DFT results

| Compound | Symmetry | Case | Theory | Remark | Result |
|---|---|---|---|---|---|
| Al<sub>2</sub>O<sub>3</sub> layer on the (0001) surface of GaN | - | Ga atom (bonded to 2 N at 1.92 to 1.95 Å and 2 O at 1.93 to 1.97 Å; 1.8 Å from the defect's centre; 0.9 Å into the GaN from the interface at the Ga face (0001) of GaN) at an N vacancy (charge +3; 1.5 Å into the GaN from the interface at the Ga face (0001) of GaN) in a stack | HSE06 ΔSCF | atoms' shifts narrowly missed their lab check; one small model of the interface; the glass has partly ordered; includes a wider rearrangement of the stack; atoms move off their sites | core-level Ga 2p binding-energy shift (relative to the mean line inside the GaN without the defect) 1.96 eV |
| HfO<sub>2</sub> layer on the (110) surface of GaAs | - | Ga atom (bonded to 1 O at 2.04 Å and 3 As at 2.42 to 2.49 Å; 2.4 Å from the defect's centre; 1.1 Å into the GaAs from the interface) at an As dangling bond (backed by three Ga) (charge -1; 0.7 Å into the GaAs from the interface) in a stack | r²SCAN ΔSCF on HSE06 geometries | atoms' shifts narrowly missed their lab check; one small model of the interface | core-level Ga 2p binding-energy shift (relative to the same atom without the defect) -0.53 eV |
| cubic GaAs | - | N<sub>As</sub>–S<sub>As</sub> pair, charge +1, atom: Ga with 1 N at 2.03 Å, 2 As at 2.48 Å and 1 S at 2.62 Å, 2.0 Å from the defect | HSE06 ΔSCF on r²SCAN geometries | such values missed their lab check, which had only other elements; one k-point can split like atoms by about 0.3 eV | core-level Ga 2p binding-energy shift (relative to the perfect crystal) 0.97 eV |
| amorphous In-Ga oxide (In:Ga = 1:2) | - | Ga atom (neighbours O at 1.83, 1.89, 1.90 and 1.91 Å; H at 1.74 Å; nearest metal In at 2.90 Å; 1.74 Å from the defect) at interstitial H (charge -1; as H on metal; nearest metals Ga at 1.7 Å, In at 1.9 Å, In at 2.4 Å, Ga at 2.9 Å and Ga at 3.4 Å) | LAK ΔSCF on r²SCAN geometries | not checked against measurements; a learned potential made the glass; usually not the lowest form at this charge; without the cell's charged background, about 0.2 eV higher per unit of positive charge | core-level Ga 2p binding-energy shift (relative to its element's mean in the defect-free film) -0.44 eV |
| a-Ga-Zn-O (cation ratio Ga:Zn = 1:5) | - | Ga atom (neighbours O at 1.76, 1.78 and 1.80 Å; nearest metal Zn at 3.00 Å; 2.09 Å from the defect) at an O vacancy (charge +2; the missing O was bonded to 2 Ga and 1 Zn; nearest metals Ga at 2.1 Å, Zn at 2.6 Å, Zn at 3.0 Å, Ga at 3.3 Å and Zn at 3.4 Å) | HSE06 ΔSCF on r²SCAN geometries | not checked against measurements; a learned potential made the glass; without the cell's charged background, about 0.2 eV higher per unit of positive charge | core-level Ga 2p binding-energy shift (relative to its element's mean in the defect-free film) 1.31 eV |
| amorphous In-Ga-Zn oxide (In:Ga:Zn = 1:1:4) | - | Ga atom (with a share of the trapped electrons; neighbours O at 1.86, 1.88 and 1.96 Å; nearest metal Zn at 2.46 Å; 1.83 Å from the defect) at an O vacancy holding one H (charge -1; as H on metal; the missing O was bonded to 1 Ga and 2 Zn; nearest metals Zn at 1.4 Å, Ga at 1.8 Å, Zn at 2.0 Å, Zn at 3.4 Å and In at 3.6 Å) | r²SCAN ΔSCF | not checked against measurements; a learned potential made the glass; it may ionize in a larger cell; metals trap two of the electrons, and in HSE06 such forms are almost never as stable as charge +1; without the cell's charged background, about 0.2 eV higher per unit of positive charge | core-level Ga 2p binding-energy shift (relative to its element's mean in the defect-free film) -1.26 eV |
| amorphous Ga2O3 | - | Ga atom (with a share of the trapped electrons; neighbours O at 1.92, 1.95 and 1.97 Å; H at 1.95 Å; nearest metal Ga at 2.48 Å; 1.46 Å from the defect) at an O vacancy holding one H (charge -1; as H on metal; the missing O was bonded to 3 Ga; nearest metals Ga at 1.5 Å, Ga at 1.8 Å, Ga at 2.2 Å, Ga at 3.3 Å and Ga at 3.4 Å) | LAK ΔSCF on r²SCAN geometries | not checked against measurements; a learned potential made the glass; metals trap two of the electrons; without the cell's charged background, about 0.2 eV higher per unit of positive charge | core-level Ga 2p binding-energy shift (relative to its element's mean in the defect-free film) -0.48 eV |
| wurtzite GaN | P63mc | Be on Ga's site next to P on N's site, charge -1, atom: Ga with 3 N at 1.94 to 1.95 Å and 1 P at 2.20 Å, 2.2 Å from the defect | PBEsol ΔSCF on r²SCAN geometries | such values missed their lab check, which had only other elements | core-level Ga 2p binding-energy shift (relative to the perfect crystal) -0.60 eV |